Calculated properties

Task: estimate the PET-OMat-S (machine-learned potential) result for CoAgCu4 (space group P4mm, tetragonal) (remark: without LO-TO splitting).
Answer: maximum zone-center phonon frequency (no LO-TO splitting) 248 cm-1

Q: What does PBEsol give for InSnBr3(11-20) (space group R3c, rhombohedral) (4.0 Å thick)?
A: The E_surf is 0.1 J/m^2.

Q: What does HSE06 give for a slab model of the (11-20) surface of Sc2InS (~9 Å thick, indexed on the ordered crystal's axes, outermost S replaced by Te)?
A: The vacuum work function is 3.3 eV.

Task: estimate the r²SCAN+D3(BJ) result for a two-dimensional structure of neptunium triiodide (NpI3) (space group Cmcm, orthorhombic) (thickness 1 layer).
Answer: highest spin magnetic moment among all atomic sites 3.867 μB

Q: What does PBEsol give for a tin atom occupying an antimony lattice site (SnSb) in Sc4CuC2Sb (space group P-6m2, hexagonal) (1 out of 4) (remark: doubtful: this method may have relaxed the cell to another structure than the given one)?
A: The substitutional energy is 0.2 eV.

Q: What does N12 give for L21 MnCo2Al?
A: The D(E) averaged from about 0.4 eV below to about 0.4 eV above E_F is 0.683 states/eV per atom, the spin polarization near E_F is 69.69 % and the highest spin magnetic moment among all atomic sites is 2.520 μB.

Q: What does r2SCAN give for a lutetium atom occupying an yttrium lattice site (LuY) in Y2FePt3Si4 (space group C222, orthorhombic) (1 out of 6)?
A: The substitutional energy is 0.3 eV.

Q: What does r2SCAN give for a nickel atom occupying a manganese lattice site (NiMn) (3-fold site) in Mn3ZnC2 (space group P63/mmc, hexagonal) (1 out of 24)?
A: The substitutional energy is 0.7 eV.

Task: estimate the r2SCAN result for Co7Al11Ge (space group P1, triclinic) (near configuration).
Answer: lattice constant a 7.371 Å, b-axis lattice constant 8.239 Å, unit cell dimension c 8.709 Å and minimum distance between the two germanium atoms 2.824 Å

Q: What does LDA give for BaGaGeH (space group P3m1, trigonal) (remark: doubtful: the gap is so narrow that the bands may be crossed or inverted)?
A: The calculated direct band gap is 0.111 eV.

Q: What does LDA give for Zr3CN (space group Imm2, orthorhombic)?
A: The D(E) averaged from about 0.4 eV below to about 0.4 eV above E_F is 0.445 states/eV per atom.

Q: What does MS0 give for PtPd4Bi(010) (space group C2/m, monoclinic) (8.5 Å thick) (remark: doubtful: it includes the strain energy of another functional's geometry)?
A: The E_surf is 1.5 J/m^2.

Task: estimate the HSE06 result for the (110) surface of Y4PtIn3 (space group P4/mmm) (10.0 Å film) (remark: doubtful).
Answer: D(E) averaged from about 0.2 eV below to about 0.2 eV above E_F 0.482 states/eV per atom

Q: What does PBEsol give for the (001) surface of Nb2Al3 (space group C2/m) (14.3 Å film)?
A: The D(E) averaged from about 0.2 eV below to about 0.2 eV above E_F is 0.758 states/eV per atom.

Task: estimate the LDA result for an antimony atom occupying a sulfur lattice site (SbS) (site 1 of 3) in indium sulphide (In2S3) (space group I41/amd, tetragonal) (1 out of 24) (remark: doubtful: it includes the strain energy of another functional's geometry).
Answer: substitutional energy 2.7 eV

Task: estimate the rVV10 result for the (10-10) surface of SrSiV2O8 (space group P-3) (13.8 Å film).
Answer: ionization potential 8.4 eV

Task: estimate the LDA result for MnAsSe(001) (space group P21/c, monoclinic) (10.7 Å thick) (remark: doubtful: it includes the strain energy of another functional's geometry).
Answer: E_surf 1.0 J/m^2

Task: estimate the r2SCAN result for a neutral palladium-on-yttrium antisite defect (PdY) in YPdBC (space group P4/nmm, tetragonal) (supercell of 32 atoms).
Answer: mean outward NN displacement Δr around the defect 0.073 Å and largest atomic shift in the host crystal 0.143 Å

Q: What does r²SCAN+D3(BJ) give for a two-dimensional structure of ordered InSe0.75S0.25 (space group P2/m, monoclinic) (N = 2 layers)?
A: The ionization potential is 6.0 eV.

Task: estimate the PBEsol result for the (110) surface plane of manganese mononitride (MnN) (space group I4/m, tetragonal) (15.8 Å thick).
Answer: D(E) averaged from about 0.2 eV below to about 0.2 eV above E_F 0.727 states/eV per atom

Task: estimate the r²SCAN+rVV10 result for tritin tetroxide (Sn3O4) (space group P21/c, monoclinic).
Answer: lattice constant a 8.144 Å, b-axis lattice constant 4.843 Å and unit cell dimension c 5.751 Å

Task: estimate the r2SCAN result for BaAgZn2 (space group R3m, rhombohedral).
Answer: lattice constant a 4.512 Å, unit cell dimension c 17.44 Å, density ρ 6.090 g/cm3, avg. NN distance r_NN 2.813 Å and min. internuclear distance 2.629 Å

Task: estimate the r2SCAN result for Pd substituting for W in D019 WIr3 (space group P63/mmc) (1 in 6).
Answer: substitutional energy 2.0 eV

Q: What does MACE-MPA-0+D3(BJ) (machine-learned potential) give for a neutral arsenic-on-phosphorus antisite defect (AsP) (site 2 of 4) in Ga7P4As3 (space group Cm, monoclinic) (42-atom cell, μ_i = μ_i(pure element))?
A: The formation energy E_f is 0.1 eV.

Q: What does r²SCAN+D3(BJ)-ATM give for the (100) surface of Cd2HgTe3 (space group Pmn21) (9.2 Å film)?
A: The E_surf is 0.3 J/m^2.

As measured, Ta2Si (I4/mcm) has a band gap of 0 eV (metallic, no gap).
Q: What does MS-PBEl give for ditantalum silicide (Ta2Si) (space group Pnma, orthorhombic)?
A: The calculated VBM–CBM gap is 0.0 eV.

Task: estimate the r2SCAN result for a neutral lanthanum-site vacancy (VLa) in LaZnSi (space group P63/mmc, hexagonal) (supercell of 24 atoms).
Answer: D(E) averaged from about 0.4 eV below to about 0.4 eV above E_F 0.496 states/eV per atom

Task: estimate the PET-OMat-S (machine-learned potential) result for Ba4As (space group Pm-3m, cubic).
Answer: isotropic shear modulus μ (Hill approximation) 6.22 GPa, E_VRH 16.39 GPa, stiffness matrix element C11 31.32 GPa, stiffness matrix element C12 6.73 GPa, stiffness matrix element C44 3.80 GPa and Poisson's ratio (Voigt–Reuss–Hill average) 0.317

Task: estimate the HSE06 result for ScPt2Zn (space group P63/mmc) (remark: doubtful: it includes the strain energy of another functional's geometry).
Answer: formation energy from the elements -1.1 eV atom⁻¹

Task: estimate the PBEsol result for CsRbAgSb (space group P21/m, monoclinic).
Answer: lattice constant a 6.690 Å, b-axis lattice constant 6.527 Å and unit cell dimension c 7.317 Å

Q: What does PBEsol give for a neutral silver-on-yttrium antisite defect (AgY) in Y2PtAg (space group P4/mmm, tetragonal) (supercell of 32 atoms)?
A: The D(E) averaged from about 0.4 eV below to about 0.4 eV above E_F is 0.644 states/eV per atom.

Q: What does vdW-DF-cx give for the (100) surface of KNa2VO4 (space group I-42m) (8.6 Å film) (remark: doubtful: it includes the strain energy of another functional's geometry)?
A: The E_surf is 0.7 J/m^2.